Calculated properties

[RPBE on r²SCAN geometries] TiB2 (P6/mmm), Si migration by the interstitial mechanism (remark: not checked against measurements): Em in the (001) plane = 3.01 eV, upper-bound activation energy for migration in three dimensions = 3.29 eV, energy of the true interstitial relative to the lowest-energy configuration, in which it occupies a host site = 2.42 eV, direct interstitial hopping barrier (no intermediate substitutional configuration) = 0.60 eV